Computed values

When SrGeSe2 (Cm) is calculated with PBEsol (remark: doubtful), the mean electronic dielectric constant ε∞ is 10.75 and the n_avg (long-wavelength limit, mean over directions) is 3.278. When Cd3Mg5S6Se2 (P3m1) is calculated with PBEsol, the single-crystal elastic constant C13 is 39.53 GPa, the single-crystal elastic constant C33 is 87.21 GPa, the single-crystal elastic constant C44 is 15.03 GPa, the ν (Hill average) is 0.361, the longitudinal sound speed in the polycrystalline material is 4.762 km/s and the shear sound speed (polycrystalline) is 2.218 km/s. We ran PBEsol on Sc₂MgC (#166) and found that its bulk elastic modulus is 66 GPa. When W (Pm-3n) (+0.5% uniaxial strain along [110]) is calculated with HSE06, the lowest zone-center optical phonon frequency (negative if imaginary) is 98.92 cm^-1. We ran mBJ on ZnCdGe2As4 (I-4) and found that its calculated energy gap is 0.81 eV. We ran PBEsol on Pt₆CaB₂ (#191) and found that its single-crystal elastic constant C33 is 433.6 GPa, its single-crystal elastic constant C44 is 13.02 GPa and its ν (Hill average) is 0.392. When GaInPSb (#25) is calculated with SG4 (remark: without LO-TO splitting), the highest-frequency Γ mode without LO–TO splitting is 308 cm^-1. When TiZrGe₂O₈ (#71) is calculated with r2SCAN+D3(BJ)-ATM (remark: doubtful: the cell and its end members may not have kept one structure), the mixing energy relative to TiGeO₄ and ZrGeO₄ in the Cmmm structure is 7.485 meV per atom. We ran r2SCAN+rVV10+SOC on ZnHg₂MgTe₄ (#115) and found that its me* is 0.06 m_0. When HgCd3S2Se2 (R3m) is calculated with r2SCAN (remark: without LO-TO splitting), the highest-frequency Γ mode without LO–TO splitting is 281 cm^-1. When Pb₄SnSeTe₄ (#12) is calculated with optB88-vdW (remark: doubtful: it includes the strain energy of another functional's geometry), the mixing energy relative to Pb₅SeTe₄ and Sn₅SeTe₄ in the C2/m structure is -1.100 meV per atom. When Sr₃BaCl₄I₄ (#107) is calculated with r2SCAN+SOC (remark: doubtful), the hole conductivity effective mass (directional harmonic mean) is 0.690 m_0. We ran rVV10 on WSnSe₂Te₂ (#156) and found that its volume is 27.0 Å³/atom. When MoVSi₂ (#25) is calculated with PBEsol, the N(E) within ~0.2 eV of EF is 0.663 states/eV per atom, the average Fermi velocity is 3.803 10⁵ m/s, the Voigt–Reuss–Hill shear modulus is 55.32 GPa, the aggregate Young's modulus Y (VRH) is 151.6 GPa, the direction-averaged Drude plasma frequency is 4.896 eV and the ρ0λ averaged over transport directions is 9.349 10⁻¹⁶ Ω m². We ran PBEsol on LiZrMg₂ (#123) and found that its θD from the mean sound velocity is 321.9 K. We ran PBEsol on Cs2Cu2Cl2IBr (Amm2) (+1.5% uniaxial strain along [001]) and found that its lowest zone-center optical phonon frequency (negative if imaginary) is 36.61 cm^-1. Experiment gives unstrained BaO (Fm-3m) a band gap of 3.8 eV. When NiAs-type BaO (-3% biaxial strain in the (11-20) plane, other dimensions held) is calculated with HSE06, the calculated energy gap is 3.77 eV. Experiment gives unstrained GaSe (γ, R3m) a highest zone-centre phonon of 307.4 cm⁻¹ (single crystal, 298 K, A1 mode, Raman scattering). We ran r2SCAN+D3(BJ) on gamma-GaSe (+0.8% uniaxial strain along [11-20]) (remark: without LO-TO splitting) and found that its highest-frequency Γ mode without LO–TO splitting is 309 cm^-1. When BeCd₂Mg₂Se₅ (#44) is calculated with r2SCAN, the mass per unit volume is 4.466 g cm⁻³, the mean distance to the closest neighbouring atom is 2.458 Å, the lattice parameter a is 4.110 Å, the lattice constant b is 20.93 Å, the lattice parameter c is 5.856 Å and the average nearest-neighbor distance at the 4-coordinate Be site is 2.316 Å. When B19 AuTi is calculated with r2SCAN, the maximum distance from Au to its first-shell neighbors is 2.961 Å. When W₂Ca₃N₆ (#139) is calculated with r2SCAN, the N(E) within ~0.4 eV of EF is 0.078 states/eV per atom, the Voigt–Reuss–Hill shear modulus is 67.30 GPa, the aggregate Young's modulus Y (VRH) is 175.9 GPa, the single-crystal elastic constant C11 is 270.9 GPa, the single-crystal elastic constant C12 is 155.9 GPa and the single-crystal elastic constant C13 is 81.35 GPa. When AlCu₂CaS₄ (#121) (on the lattice of CaAg2AlS4) is calculated with PBEsol (remark: doubtful: the average over energy may be far from the value at the Fermi level itself, and can even change the other way), the N(E) within ~0.2 eV of EF is 0.355 states/eV per atom. When WPO₄ (#38) is calculated with PBEsol, the ΔHf is -1.83 eV per atom. When CdZnSSe (#26) is calculated with r2SCAN (remark: without LO-TO splitting), the highest-frequency Γ mode without LO–TO splitting is 306 cm^-1. We ran PBEsol on FeP2 (I4/mcm) and found that its N(E) within ~0.2 eV of EF is 0.474 states/eV per atom. We ran LDA on CoCaNaH₆ (#216) and found that its ν (Hill average) is 0.219, its longitudinal sound speed in the polycrystalline material is 6.061 km/s, its shear sound speed (polycrystalline) is 3.634 km/s and its θD from the mean sound velocity is 581.0 K. We ran HSE06 on LiHSe (#9) (-1.6% uniaxial strain along [001]) and found that its calculated direct band gap is 3.803 eV, its energy difference ΔE with respect to the unstrained lattice is 0.368 meV per atom and its uniaxial stress (tension positive) is -0.405 GPa. We ran HSEsol+SOC on Ag2Au (I4/mmm) (+2% biaxial strain in the (001) plane) and found that its N(E) within ~0.2 eV of EF is 0.205 states/eV per atom, its average Fermi velocity is 13.56 10⁵ m/s, its energy difference ΔE with respect to the unstrained lattice is 4.584 meV per atom and its direction-averaged in-plane stress σip (positive for tension) is 2.137 GPa. We ran HSE06 on In₂AlLaO₆ (#148) and found that its calculated energy gap is 4.11 eV. We ran r2SCAN on SnGe₃Si₆ (#160) (+2.4% biaxial strain in the (0001) plane) and found that its out-of-plane strain ε⊥ for the (0001) orientation is -0.865 %. We ran OFR2 on InCu₄Au (#156) and found that its volume is 14.4 Å³/atom. When LiBiOSe (P4/nmm) is calculated with HSE06+D3(BJ), the calculated direct band gap is 2.182 eV and the hole conductivity effective mass (directional harmonic mean) is 0.688 m_0.